Calculated properties

Hf2Zr2VSe10 (C2/m), sheet, 1 layer by optB88-vdW → density of electronic states g(E) within roughly 0.2 eV on either side of the Fermi level 0.380 states/eV per atom, electron spin polarization in an energy window around EF 86.47 %, maximum atom-resolved spin moment 1.367 μB
Nb2IrPd (P4/mmm) by rev-vdW-DF2 → density of electronic states g(E) within roughly 0.2 eV on either side of the Fermi level 0.798 states/eV per atom, mean Fermi speed 5.092 10⁵ m/s
Ir3Rh (Pm-3m), (111) slab, 13.2 Å thick layer by MS1 (remark: doubtful) → density of electronic states g(E) within roughly 0.2 eV on either side of the Fermi level 1.091 states/eV per atom
RuPt5Pd4 (P4/mmm), (110) slab, 5.8 Å thick layer by r²SCAN → density of electronic states g(E) within roughly 0.2 eV on either side of the Fermi level 1.522 states/eV per atom
Sc4O5 (I4/m), (001) slab, 8.6 Å thick layer by GGA-PBEsol → density of electronic states g(E) within roughly 0.2 eV on either side of the Fermi level 0.277 states/eV per atom
Sr2Pd2Ga (C2/c), (100) slab, 9.8 Å thick layer by WC → density of electronic states g(E) within roughly 0.2 eV on either side of the Fermi level 0.508 states/eV per atom
SrPd2Ge2 (I4/mmm), (100) slab, 4.4 Å thick layer by GGA-PBEsol → density of electronic states g(E) within roughly 0.2 eV on either side of the Fermi level 0.692 states/eV per atom
Mg4Pt2GaGe (P-6m2), (11-20) slab, 8.7 Å thick layer by r²SCAN → density of electronic states g(E) within roughly 0.2 eV on either side of the Fermi level 0.341 states/eV per atom
Ta6Nb (C2/m), (100) slab, 10.3 Å thick layer by BEEF-vdW → density of electronic states g(E) within roughly 0.2 eV on either side of the Fermi level 1.300 states/eV per atom
AuIn4Sb (R-3m), (11-20) surface, 6.9 Å film by GGA-PBEsol → density of electronic states g(E) within roughly 0.2 eV on either side of the Fermi level 0.448 states/eV per atom
MgPdAuZn, (110) film, about 13 Å thick, with Cu for the outermost Au by GGA-PBEsol → density of electronic states g(E) within roughly 0.2 eV on either side of the Fermi level 0.396 states/eV per atom
TaWCo4 (P-3m1), (10-10) surface, 12.1 Å film by GGA-PBEsol → density of electronic states g(E) within roughly 0.2 eV on either side of the Fermi level 1.410 states/eV per atom
CaAuIn (Pnma), (100) slab, 10.9 Å thick layer by GGA-PBEsol → density of electronic states g(E) within roughly 0.2 eV on either side of the Fermi level 0.517 states/eV per atom
VMoN2 (P-6m2), (11-20) slab, 7.0 Å thick layer by r2SCAN+D3(BJ)-ATM → density of electronic states g(E) within roughly 0.2 eV on either side of the Fermi level 0.531 states/eV per atom
Zr2Ag3 (P4/nmm), (100) surface, 3.5 Å film by r²SCAN → density of electronic states g(E) within roughly 0.2 eV on either side of the Fermi level 0.866 states/eV per atom
Nb3W4Mo (P4mm), (110) slab, 4.5 Å thick layer by r2SCAN+D3(BJ)-ATM+SOC → density of electronic states g(E) within roughly 0.2 eV on either side of the Fermi level 1.196 states/eV per atom
La3IrSn3Ge2 (P-62m), (10-10) surface, 6.6 Å film by BLYP → density of electronic states g(E) within roughly 0.2 eV on either side of the Fermi level 0.558 states/eV per atom
Zr3FeCu (C2/m) by HSE03 → density of electronic states g(E) within roughly 0.2 eV on either side of the Fermi level 0.767 states/eV per atom
Au8Ga2Sb (C2/m), (110) slab, 3.7 Å thick layer by HSE → density of electronic states g(E) within roughly 0.2 eV on either side of the Fermi level 0.206 states/eV per atom
Nb7Ru (I4/mmm), (100) slab, 6.9 Å thick layer by HSE12s → density of electronic states g(E) within roughly 0.2 eV on either side of the Fermi level 0.967 states/eV per atom
Hf2ZrNi (P4/mmm), (110) slab, 4.5 Å thick layer by HSE → density of electronic states g(E) within roughly 0.2 eV on either side of the Fermi level 0.754 states/eV per atom
YPt2Al (P63/mmc), (10-10) surface, 11.2 Å film by vdW-DF-cx → density of electronic states g(E) within roughly 0.2 eV on either side of the Fermi level 0.528 states/eV per atom
Ta7Nb (I4/mmm), (100) slab, 9.3 Å thick layer by GGA-PBEsol (remark: doubtful) → density of electronic states g(E) within roughly 0.2 eV on either side of the Fermi level 1.380 states/eV per atom
Ti2AlO5 (Cmcm), (001) slab, 9.7 Å thick layer by r2SCAN+D3(BJ) → density of electronic states g(E) within roughly 0.2 eV on either side of the Fermi level 0.472 states/eV per atom
Bi3Te2Se2 (C2/m), (110) surface, 12.5 Å film by r2SCAN+SOC → density of electronic states g(E) within roughly 0.2 eV on either side of the Fermi level 0.368 states/eV per atom
BaRh2Sn (P6_3/mmc), (10-10) slab, 11.8 Å thick layer by BLYP → density of electronic states g(E) within roughly 0.2 eV on either side of the Fermi level 0.781 states/eV per atom
SrZn2, (10-11)-oriented slab, ca. 14 Å thick, outermost strontium exchanged for europium by GGA-PBEsol → density of electronic states g(E) within roughly 0.2 eV on either side of the Fermi level 0.966 states/eV per atom, electron spin polarization in an energy window around EF 19.55 %, maximum atom-resolved spin moment 6.876 μB
MgYAl4 (Immm), (100) surface, 4.5 Å film by HSE → density of electronic states g(E) within roughly 0.2 eV on either side of the Fermi level 0.526 states/eV per atom
Co2Pt3 (I4/mmm), (110) slab, 7.6 Å thick layer by r²SCAN → density of electronic states g(E) within roughly 0.2 eV on either side of the Fermi level 0.913 states/eV per atom, electron spin polarization in an energy window around EF -46.84 %, maximum atom-resolved spin moment 2.231 μB
IrPt (I4_1/amd) by optPBE-vdW → density of electronic states g(E) within roughly 0.2 eV on either side of the Fermi level 1.197 states/eV per atom, mean Fermi speed 4.341 10⁵ m/s
Y2CoAl (P4/mmm) by PBEsol+SOC → density of electronic states g(E) within roughly 0.2 eV on either side of the Fermi level 0.515 states/eV per atom, maximum atom-resolved spin moment 0.997 μB, maximum on-site orbital magnetic moment (absolute value) 0.067 μB
CoCu8 (I4/mmm), (001) slab, 3.6 Å thick layer by r²SCAN (remark: doubtful) → density of electronic states g(E) within roughly 0.2 eV on either side of the Fermi level 0.396 states/eV per atom